Computed values

1. hexagonal NbMo3S4Se4 (P-6m2, hexagonal), neutral vacancy on the selenium sublattice (next to 3 Mo), 36 atoms/cell: HSE06+D3(BJ) electronic DOS in a window of about ±0.4 eV centered on the Fermi energy 0.193 states/eV per atom
2. trigonal LuPdSn (P31m, trigonal), scandium substituting for lutetium, sublattice concentration 1/9: r²SCAN substitution energy E_sub 0.19 eV
3. Al2GeSe (I-42d), (110) surface, 4.1 Å film: r²SCAN mean distance to the closest neighbouring atom 2.410 Å, film thickness (nucleus to nucleus) 3.018 Å, smallest interatomic separation 2.401 Å
4. orthorhombic Co3Ni5 (Cmmm, orthorhombic): HSE06 electronic DOS in a window of about ±0.4 eV centered on the Fermi energy 0.359 states/eV per atom, spin polarization P close to the Fermi level -40.03 %, highest spin moment of any atom 2.246 μ_B
5. (100) tetragonal BaMnFeAs2 surface (I-4m2, tetragonal), film 7.9 angstroms in thickness: r²SCAN highest spin moment of any atom 3.906 μ_B
6. FeIr3 (P4/mmm), Pb substituting for Ir (site 2 of 2), 1 in 24: MACE-MPA-0 (machine-learned potential) substitution energy E_sub 2.26 eV
7. Ta2TiC3 (Pmmm), N substituting for C (site 2 of 4), 8.33% N: r²SCAN cell length a 3.125 Å, lattice parameter b 4.417 Å, lattice parameter c 9.372 Å, mean dopant-site bond length (CN = 6) 2.256 Å, change in average atomic volume -0.268 %
8. orthorhombic Zr2CuSi4 (Cmcm, orthorhombic), hafnium substituting for zirconium (10-fold site), Hf doping level: 12.5%: r²SCAN+SOC electronic DOS in a window of about ±0.4 eV centered on the Fermi energy 0.248 states/eV per atom
9. WIr2Al8 (Immm): r²SCAN atomic volume 15.1 Å3/atom
10. GaSeTe (P1): HSE06 me* 0.26 m₀
11. tetragonal Ga7N2P5 (I-4m2, tetragonal), cadmium substituting for gallium (site 4 of 4), Cd doping level: 14.3%: RS-DDH (remark: doubtful) net spin magnetization integrated over the cell 0.000 μ_B, highest spin moment of any atom 0.000 μ_B
12. KBiS2 (P-3m1), (10-10) surface, 10.5 Å film: optB86b-vdW conduction band minimum below the vacuum level 3.53 eV